Calculated properties

Q: What does r²SCAN+rVV10 give for GaSe monolayer contacted by Cu(111)?
A: The rigid work of separation is 0.658 J/m^2, the out-of-plane spacing between the 2D layer and the electrode is 2.508 Å, the contact work function is 4.962 eV and the change in vacuum level upon adsorption of the 2D material is -0.937 eV.

Task: estimate the r²SCAN+rVV10 with HSE06 band edges result for the SrMoO₄(001) [I4₁/a]/GaAs(100) [F4̄3m] heterojunction.
Answer: VBO (film relative to the substrate) -4.43 eV and CBO (film relative to the substrate) -0.55 eV